DFT results

compound	space group	case	experiment	theory	remark	result
Ta2NbP	Cmcm, no. 63	(0 1 0) surface plane, 4.8 Å thick layer	-	PET-OMAD-S (machine-learned potential)	-	γ_surf 2.55 J m-2
Al2BAs3	I-4m2	neutral Al vacancy, 30-atom cell, from the pure elements	-	SevenNet-l3i5 (machine-learned potential)	-	E_form 1.81 eV
Pd5Au4Ag2	P-1, no. 2	substitutional platinum impurity at the silver site, substituted fraction x = 1/6	-	DFT-HSE06	-	near-Fermi-level density of states (DOS, window half-width ≈ 0.4 eV) 0.407 states/eV per atom
Fe	Fm-3m, no. 225	(1 1 1) surface plane, 7.9 Å thick layer	Fe (phase not stated): mean surface energy = 2.1 J/m² (generally measured just below melting point)	DFT-r2SCAN	doubtful	γ_surf 2.42 J m-2
In3Ga4P5As2	Cm	neutral Ga-on-P antisite (site 2 of 5), 42-atom cell	-	DFT-HSE06	-	computed occupied-unoccupied gap 0.000 eV
Rb2MnHgCl6	Fm-3m, no. 225	(1 0 0) surface plane, 14.4 Å thick layer	-	DFT-HSE06	not the ground state	maximum local spin moment 4.583 μ_B
Pd3S	Cmcm	Mo substituting for Pd (10-fold site), 1 in 24	-	PET-OMAD-S (machine-learned potential)	-	substitutional energy 0.40 eV
Sc3InAl2N6	Pmmm, no. 47	substitutional silicon impurity at the aluminum site, substituted fraction x = 1/8	-	MACE-MPA-0 (machine-learned potential)	-	substitutional energy 1.03 eV